Computed values

Q: What does HSE06 give for tetragonal SiGe3O8 (space group P-4, #81) (+1.2% isotropic strain within the (001) plane)?
A: The volume is 16.4 Å3/atom.

Task: estimate the LDA result for rhombohedral Sc2MgO4 (space group R3m, #160).
Answer: volume 11.8 Å3/atom

Task: estimate the mBEEF result for BaMoRuAs2 (space group I-4m2).
Answer: volume 21.9 Å3/atom

Q: What does r2SCAN give for orthorhombic Cr3Co (space group Pmmm, #47)?
A: The volume is 11.1 Å3/atom.

Task: estimate the r2SCAN result for monoclinic InGa2AlN2As2 (space group Pm, #6) (2 GPa).
Answer: volume 17.0 Å3/atom

Task: estimate the r2SCAN+rVV10+SOC result for orthorhombic Al4NP2As (space group Pmm2, #25).
Answer: volume 17.8 Å3/atom

Task: estimate the LDA result for tetragonal Rb2CdO2 (space group I4/mmm, #139).
Answer: volume 22.2 Å3/atom

Task: estimate the HISS result for cubic Rh2ZnAl (space group Fm-3m, #225) (uniaxial strain ε = +1% along [001]).
Answer: volume 13.1 Å3/atom

Task: estimate the PBEsol result for ScGa2Al2N5 (space group R3m) (+0.5% biaxial strain in the (0001) plane).
Answer: volume 11.6 Å3/atom

Q: What does PBEsol give for orthorhombic Y4AgAu3Te2 (space group Imm2, #44)?
A: The volume is 25.7 Å3/atom.

Task: estimate the PBEsol result for LaNb2Ru3 (space group P4/mmm) (+2.4% biaxial strain in the (100) plane).
Answer: volume 18.1 Å3/atom

Q: What does HSE06 give for rhombohedral Hf2V3Pt (space group R-3m, #166)?
A: The volume is 16.2 Å3/atom.

Q: What does SevenNet-0 (machine-learned potential) give for tetragonal CsZnTlF4 (space group I4mm, #107) (uniaxial strain ε = +2% along [001])?
A: The volume is 19.6 Å3/atom.

Q: What does HSE06 give for trigonal In2GaAs3 (space group P3m1, #156)?
A: The volume is 26.6 Å3/atom.

Task: estimate the MACE-MPA-0 (machine-learned potential) result for tetragonal Sc2TiZn (space group P4/mmm, #123).
Answer: volume 19.6 Å3/atom

Q: What does GFN1-xTB (tight binding) give for monoclinic Al3Ga2NPAs3 (space group Cm, #8)?
A: The volume is 19.9 Å3/atom.